Computed values

Compound, Symmetry, Functional, Remark, Result
Ba2Ti6O11N2, C2/m, HSE, -, computed minimum vertical gap between the valence and conduction bands 2.92 eV; computed band gap with SOC 2.91 eV
BaCo(SeO3)2, Pnma, HSE, -, computed minimum vertical gap between the valence and conduction bands 4.44 eV
C2H8Hg3NSb3Se8, Aem2, r2SCAN+rVV10, -, computed minimum vertical gap between the valence and conduction bands 1.97 eV; computed band gap with SOC 1.90 eV
triclinic Cs4PoO4, P-1, HSE, -, computed minimum vertical gap between the valence and conduction bands 3.27 eV; computed band gap with SOC 3.16 eV; computed lowest direct bandgap including spin-orbit interaction 3.18 eV
orthorhombic Sr2HgSb2, Cmc21, r2SCAN+rVV10, -, computed minimum vertical gap between the valence and conduction bands 0.40 eV; computed band gap with SOC 0.24 eV
monoclinic Mo2OF8, C2/m, HSE, -, computed minimum vertical gap between the valence and conduction bands 1.67 eV
triclinic RbFe2AuBr8, P-1, HSE, -, computed minimum vertical gap between the valence and conduction bands 2.34 eV; computed band gap with SOC 2.23 eV
K2La2PaS6, C2/m, HSE, -, computed minimum vertical gap between the valence and conduction bands 2.02 eV
monoclinic RbAgPaTe3, P21/m, HSE, -, computed minimum vertical gap between the valence and conduction bands 1.45 eV
monoclinic Ag2RhF6, P21/c, HSE, -, computed minimum vertical gap between the valence and conduction bands 0.73 eV
CsVO2(SO4), Pbcm, r²SCAN, -, computed minimum vertical gap between the valence and conduction bands 2.11 eV
cubic CaMgRuH6, F-43m, r²SCAN, -, computed minimum vertical gap between the valence and conduction bands 3.10 eV
monoclinic Li4CrSnO6, C2, HSE, -, computed minimum vertical gap between the valence and conduction bands 2.59 eV; computed band gap with SOC 2.55 eV
trigonal TiVI6, P-31m, HSE, -, computed minimum vertical gap between the valence and conduction bands 1.42 eV; computed band gap with SOC 1.28 eV
monoclinic (HCl)(HI), Cm, HSE, -, computed minimum vertical gap between the valence and conduction bands 5.28 eV; computed band gap with SOC 4.77 eV; computed lowest direct bandgap including spin-orbit interaction 5.12 eV
triclinic Rb2W2O3(O2)4·3H2O, P-1, HSE, -, computed minimum vertical gap between the valence and conduction bands 4.85 eV; computed band gap with SOC 4.77 eV; computed lowest direct bandgap including spin-orbit interaction 4.79 eV
NaBeAs, P63/mmc, GW (G0W0 from r2SCAN), -, computed minimum vertical gap between the valence and conduction bands 2.67 eV; quasiparticle residue at the top of the valence band 0.77; quasiparticle renormalization factor Z at the CBM 0.78; computed band gap with SOC 2.36 eV; computed lowest direct bandgap including spin-orbit interaction 2.59 eV
Ce(CN2)F, Cmcm, HSE, -, computed minimum vertical gap between the valence and conduction bands 3.53 eV
tetragonal Al2SbAs, I-42d, HSE, -, computed minimum vertical gap between the valence and conduction bands 1.83 eV; computed band gap with SOC 1.68 eV; computed lowest direct bandgap including spin-orbit interaction 1.68 eV
trigonal KMgMoCl6, P-31c, HSE, -, computed minimum vertical gap between the valence and conduction bands 4.14 eV
monoclinic K2Rh2GeO6, C2/m, HSE, -, computed minimum vertical gap between the valence and conduction bands 3.92 eV; computed band gap with SOC 3.87 eV
tetragonal Na2BeSiS4, I-4, HSE, -, computed minimum vertical gap between the valence and conduction bands 4.86 eV; computed band gap with SOC 4.86 eV
trigonal Ba3OS2, P-3m1, HSE, -, computed minimum vertical gap between the valence and conduction bands 3.18 eV; computed band gap with SOC 3.02 eV
TlSmGeS4, P21/m, r2SCAN+rVV10, 4f levels left out, computed minimum vertical gap between the valence and conduction bands 2.36 eV; computed band gap with SOC 2.23 eV; computed lowest direct bandgap including spin-orbit interaction 2.30 eV